Calculations on a surface Ti atom (bonded to 5 N, and to N of the adsorbate; 0.2 Å above the adsorbate-free surface's top heavy atom) beside the adsorbed product of the step SiMe3(NHSiMe3) → SiMe3* + NHSiMe3* on bare TiN(100) surface (adsorbate coverage of 0.86 per nm²) with PBEsol ΔSCF on r2SCAN+rVV10 geometries (remark: its lab check passed, but had no case like this; the program warned about the relaxation's electronic state; the product may have lower forms) yield a Ti 2p3/2 binding energy shift relative to the substrate peak of 0.47 eV. With r2SCAN ΔSCF on r2SCAN+rVV10 geometries, we obtain for a surface Ti atom (bonded to 5 O, and to Cl of the adsorbate; 0.7 Å below the adsorbate-free surface's top heavy atom; one of 2 alike) beside intact adsorbed TaCl5 on bare anatase TiO2(101) (coverage 0.86 per nm²) (remark: its lab check passed, but had no case like this; less sure, as electrons probably drifted into a level that the hole pulls down; less sure for a transition metal in a compound) a Ti 2p3/2 binding energy shift relative to the substrate peak of -0.10 eV and a final-state (screening) contribution to the Ti 2p3/2 binding energy shift from the substrate line of 0.11 eV. With RPBE ΔSCF on r2SCAN+rVV10 geometries, we obtain for a Ti atom (in I3Ti; bonded to 3 I, and to 4 Rh of the surface) of reacted TiI4 (split into I3Ti (on Rh) and I (on Rh)) on bare Rh(111) (coverage 1.01 per nm²) (remark: not checked against measurements; other products may be lower; less sure for a transition metal in a compound) a core-level Ti 2p3/2 binding-energy shift (relative to Ti bonded to 4 I in gaseous titanium tetraiodide, after adding the adsorbate-free surface's work function) of -3.43 eV. Calculations on a surface Ti atom (bonded to H and 8 Si, and to B of the adsorbate; level with the adsorbate-free surface's top heavy atom) beside intact adsorbed BH3 on bare, unpassivated (001) surface of the C54 polymorph of TiSi2 (adsorbate coverage of 0.64 per nm²) with PBEsol ΔSCF on r2SCAN+rVV10 geometries (remark: its lab check passed, but had no case like this; the thin slab distorts; the surface is metastable, as it has a lower form; a bond of the surface opens) yield a Ti 2p3/2 binding energy shift relative to the substrate peak of 0.58 eV.